Simulation summary

- zincite (OZn), manganese-for-zinc substitution, charge +2, spin 3/2, about Cs symmetry, nucleus: Mn with 4 O at 1.77 to 1.82 Å, part of the defect and with the most spin: r2SCAN on HSE06 geometries (remark: not checked against measurements) quadrupole coupling eQVzz/h of ⁵⁵Mn 64.5 MHz
- bixbyite In2O3 in Ia-3, Mn on In's site, charge 0, spin 2, on the In site with 6 O at a mean 2.19 Å, about C2 symmetry, nucleus: Mn with 6 O at 1.93 to 2.30 Å, part of the defect and with the most spin: DD-PBE0 on HSE06 geometries (remark: not checked against measurements) quadrupole coupling eQVzz/h of ⁵⁵Mn 20.2 MHz
- diamond cubic Si, manganese at a substitutional site, charge +1, spin 1, about Td symmetry, nucleus: Mn with 4 Si at 2.48 to 2.49 Å, part of the defect and with the most spin: DD-PBE0 on HSE06 geometries (remark: not checked against measurements; may be spin-contaminated) quadrupole coupling eQVzz/h of ⁵⁵Mn 0.00 MHz
- 4H-CSi in P6_3mc, hexagonal, manganese-for-silicon substitution, 4H polytype, charge +1, spin 1, on the hexagonal site of Si, about C3v symmetry, nucleus: Mn with 4 C at 1.91 to 1.92 Å, part of the defect and with the most spin: PBEsol on HSE06 geometries (remark: not checked against measurements; may be spin-contaminated) quadrupole coupling eQVzz/h of ⁵⁵Mn 1.84 MHz